| Compound | System | Method | Remark | Result |
|---|---|---|---|---|
| a-GaZnO (Ga:Zn = 2:1) | O atom (bonded to 2 Ga and 1 Zn; 3.26 Å from the defect) at an O vacancy with one H 3.4 Å away (charge +1; as H on metal; the missing O was bonded to 2 Ga and 1 Zn; the metals nearest to the vacant site are Ga at 1.7 Å, Ga at 2.0 Å, Zn at 2.1 Å, Ga at 3.3 Å and Zn at 3.4 Å) | DFT (r2SCAN) | such values missed their lab check; a learned potential made the glass | oxygen-17 quadrupolar coupling C_Q 6.00 MHz; electric-field-gradient (EFG) asymmetry η 0.61 |
| amorphous In-Ga oxide (In:Ga = 1:1) | O atom (bonded to 3 In at 2.04 to 2.15 Å), defect-free, quenched sample 6 | LAK on r2SCAN geometries | such values missed their lab check; a learned potential made the glass | oxygen-17 quadrupolar coupling C_Q 2.89 MHz |
| a-In–Ga–Zn–O with cation ratio In:Ga:Zn = 1:2:1 | O atom (bonded to 3 In at 2.07 to 2.20 Å), defect-free, quenched sample 5 | r2SCAN with semicore states | such values missed their lab check; a learned potential made the glass | oxygen-17 quadrupolar coupling C_Q 4.58 MHz |
| a-In–Ga–Zn–O with cation ratio In:Ga:Zn = 10:1:1 | O atom (bonded to 3 In; 3.38 Å from the defect) at an O vacancy (charge +2; the missing O was bonded to 4 In; nearest metals In at 2.1 Å, In at 2.4 Å, In at 2.4 Å, In at 2.7 Å and In at 3.6 Å) | LAK on r2SCAN geometries | such values missed their lab check; a learned potential made the glass | oxygen-17 quadrupolar coupling C_Q 5.22 MHz |
| a-In–Ga–Zn–O with cation ratio In:Ga:Zn = 4:1:1 | O atom (bonded to 2 In and 1 Zn at 1.88 to 2.10 Å), defect-free, quenched sample 5 | r2SCAN with semicore states | such values missed their lab check; a learned potential made the glass | oxygen-17 quadrupolar coupling C_Q 6.14 MHz |
| amorphous Ga-Zn oxide (Ga:Zn = 1:5) | O atom (bonded to 2 Ga and 2 Zn at 1.87 to 2.21 Å), defect-free, quenched sample 6 | LAK on r2SCAN geometries | such values missed their lab check; a learned potential made the glass | oxygen-17 quadrupolar coupling C_Q -1.82 MHz |
| a-InGaO (In:Ga = 1:5) | O atom (bonded to 3 Ga; 3.91 Å from the defect) at an O vacancy (charge +2; the missing O was bonded to 3 Ga; nearest metals Ga at 1.8 Å, Ga at 2.3 Å, Ga at 2.4 Å, Ga at 2.5 Å and In at 3.5 Å) | LAK on r2SCAN geometries | such values missed their lab check; a learned potential made the glass; the sign means little, as η is near 1 | oxygen-17 quadrupolar coupling C_Q 4.30 MHz |
| a-In–Ga–Zn–O with cation ratio In:Ga:Zn = 3:1:2 | O atom (bonded to 3 In and 1 Ga; 3.83 Å from the defect) at an O vacancy holding two H (charge +2; as one H on metal and a hydroxyl; the missing O was bonded to 1 In and 2 Zn; nearest metals Zn at 1.9 Å, Zn at 2.0 Å, In at 2.1 Å, In at 3.3 Å and Ga at 3.4 Å) | DFT (r2SCAN) | such values missed their lab check; a learned potential made the glass | oxygen-17 quadrupolar coupling C_Q -2.63 MHz; electric-field-gradient (EFG) asymmetry η 0.86 |
| a-InGaO (In:Ga = 3:1) | O atom (bonded to 1 In and 2 Ga at 1.84 to 2.15 Å), defect-free, quenched sample 6 | r2SCAN with semicore states | such values missed their lab check; a learned potential made the glass | oxygen-17 quadrupolar coupling C_Q 4.29 MHz |
| a-In–Ga–Zn–O with cation ratio In:Ga:Zn = 3:2:1 | O atom (bonded to 2 In and 2 Zn at 1.97 to 2.21 Å), defect-free, quenched sample 3 | LAK on r2SCAN geometries | such values missed their lab check; a learned potential made the glass | oxygen-17 quadrupolar coupling C_Q 2.69 MHz |
| a-In–Ga–Zn–O with cation ratio In:Ga:Zn = 1:4:1 | O atom (bonded to 3 Ga and 1 Zn; 3.48 Å from the defect) at an O vacancy with one H 2.0 Å away (charge -1; as H on metal; the missing O was bonded to 1 In and 2 Ga; the metals nearest to the vacant site are Ga at 1.5 Å, In at 1.6 Å, Ga at 2.3 Å, Ga at 3.3 Å and Zn at 3.6 Å) | DFT (r2SCAN) | such values missed their lab check; a learned potential made the glass; metals trap two of the electrons, and in HSE06 such forms are almost never as stable as charge +1 | oxygen-17 quadrupolar coupling C_Q 3.70 MHz; electric-field-gradient (EFG) asymmetry η 0.20 |
| amorphous In-Ga oxide (In:Ga = 2:1) | O atom (bonded to 3 In and 1 Ga at 1.91 to 2.52 Å), defect-free, quenched sample 4 | r2SCAN with semicore states | such values missed their lab check; a learned potential made the glass; the sign means little, as η is near 1 | oxygen-17 quadrupolar coupling C_Q -3.02 MHz |
| a-InGaO (In:Ga = 1:2) | O atom (bonded to 3 Ga; 3.55 Å from the defect) at interstitial H (charge -1; as a hydroxyl; nearest metals Ga at 2.4 Å, In at 2.7 Å, Ga at 2.8 Å, Ga at 3.1 Å and Ga at 3.2 Å) | HSE06 on r2SCAN geometries | such values missed their lab check; a learned potential made the glass; metals trap two of the electrons, and in HSE06 such forms are almost never as stable as charge +1; includes a lasting rearrangement of the glass | oxygen-17 quadrupolar coupling C_Q 6.61 MHz |
| a-InZnO (In:Zn = 1:5) | O atom (bonded to 4 Zn at 1.97 to 2.15 Å), defect-free, quenched sample 3 | LAK on r2SCAN geometries | such values missed their lab check; a learned potential made the glass | oxygen-17 quadrupolar coupling C_Q -3.09 MHz |
| a-In–Ga–Zn–O with cation ratio In:Ga:Zn = 1:3:6 | O atom (bonded to 1 Ga and 2 Zn; 3.21 Å from the defect) at interstitial H (charge +1; as a hydroxyl; nearest metals Zn at 2.3 Å, Ga at 2.5 Å, Ga at 2.6 Å, Zn at 2.7 Å and Ga at 3.1 Å) | HSE06 on r2SCAN geometries | such values missed their lab check; a learned potential made the glass | oxygen-17 quadrupolar coupling C_Q -4.78 MHz |
| a-In–Ga–Zn–O with cation ratio In:Ga:Zn = 3:1:1 | O atom (bonded to 2 In and 2 Zn; 3.10 Å from the defect) at an O vacancy holding two H (charge 0; as two H on metals; the missing O was bonded to 3 In and 1 Zn; nearest metals In at 2.1 Å, In at 2.1 Å, Zn at 2.3 Å, In at 2.5 Å and Zn at 2.9 Å) | DFT (r2SCAN) | such values missed their lab check; a learned potential made the glass | oxygen-17 quadrupolar coupling C_Q -2.49 MHz; electric-field-gradient (EFG) asymmetry η 0.78 |
| a-In–Ga–Zn–O with cation ratio In:Ga:Zn = 2:1:3 | O atom (bonded to 1 In, 2 Ga and 1 Zn at 1.83 to 2.40 Å), defect-free, quenched sample 6 | LAK on r2SCAN geometries | such values missed their lab check; a learned potential made the glass | oxygen-17 quadrupolar coupling C_Q 3.03 MHz |
| a-In–Ga–Zn–O with cation ratio In:Ga:Zn = 2:3:1 | O atom (bonded to 1 In and 2 Ga; to 2 In and 2 Ga without the defect; 3.14 Å from the defect) at an O vacancy holding one H (charge +1; as H on metal; the missing O was bonded to 3 In; nearest metals In at 2.0 Å, In at 2.1 Å, In at 2.4 Å, Ga at 3.1 Å and Zn at 3.3 Å) | HSE06 on r2SCAN geometries | such values missed their lab check; a learned potential made the glass | oxygen-17 quadrupolar coupling C_Q 5.08 MHz |
| a-GaZnO (Ga:Zn = 1:1) | O atom (bonded to 1 Ga and 3 Zn at 1.89 to 2.08 Å), defect-free, quenched sample 4 | LAK on r2SCAN geometries | such values missed their lab check; a learned potential made the glass | oxygen-17 quadrupolar coupling C_Q -2.63 MHz |
| amorphous Ga2O3 | O atom (bonded to 3 Ga; 3.77 Å from the defect) at an O vacancy holding one H (charge +1; as H on metal; the missing O was bonded to 3 Ga; nearest metals Ga at 1.9 Å, Ga at 1.9 Å, Ga at 2.2 Å, Ga at 3.2 Å and Ga at 3.4 Å) | DFT (r2SCAN) | such values missed their lab check; a learned potential made the glass | oxygen-17 quadrupolar coupling C_Q 6.56 MHz; electric-field-gradient (EFG) asymmetry η 0.23 |
| a-InZnO (In:Zn = 5:1) | O atom (bonded to 3 In and 1 Zn; 3.87 Å from the defect) at an O vacancy (charge +2; the missing O was bonded to 2 In and 1 Zn; nearest metals Zn at 2.1 Å, In at 2.5 Å, In at 2.5 Å, Zn at 2.6 Å and In at 3.4 Å) | HSE06 on r2SCAN geometries | such values missed their lab check; a learned potential made the glass | oxygen-17 quadrupolar coupling C_Q 3.94 MHz |
| In2O3 in the amorphous state | O atom (bonded to 3 In; to 4 In without the defect; 3.16 Å from the defect) at interstitial H (charge +1; as a hydroxyl; nearest metals In at 2.6 Å, In at 2.7 Å, In at 2.7 Å, In at 2.9 Å and In at 2.9 Å) | DFT (r2SCAN) | such values missed their lab check; a learned potential made the glass | oxygen-17 quadrupolar coupling C_Q 5.31 MHz; electric-field-gradient (EFG) asymmetry η 0.24 |
| a-In–Ga–Zn–O with cation ratio In:Ga:Zn = 4:2:3 | O atom (bonded to 1 In, 1 Ga and 1 Zn; 3.65 Å from the defect) at an O vacancy holding one H (charge -1; as H on metal; the missing O was bonded to 2 In and 2 Zn; nearest metals In at 1.7 Å, In at 2.1 Å, Zn at 2.3 Å, Zn at 2.3 Å and In at 3.2 Å) | HSE06 on r2SCAN geometries | such values missed their lab check; a learned potential made the glass; metals trap two of the electrons, and in HSE06 such forms are almost never as stable as charge +1 | oxygen-17 quadrupolar coupling C_Q 4.08 MHz |
| a-In–Ga–Zn–O with cation ratio In:Ga:Zn = 2:1:2 | O atom (bonded to 2 In and 1 Zn; 3.59 Å from the defect) at interstitial H (charge -1; as H on metal; nearest metals Zn at 1.7 Å, Zn at 1.8 Å, In at 3.0 Å, Ga at 3.0 Å and In at 3.2 Å) | DFT (r2SCAN) | such values missed their lab check; a learned potential made the glass; usually not the lowest form at this charge | oxygen-17 quadrupolar coupling C_Q 5.78 MHz; electric-field-gradient (EFG) asymmetry η 0.86 |